Computed values

* interstitial O in a stack of amorphous HfO2 between TiN(001) electrodes, 3.2 Å inside the electrode from interface 1, 8.6×10¹³ per cm²: LAK (remark: one site in one model; not checked against measurements) formation energy at the electrode's Fermi level (against O2 molecules) 1.90 eV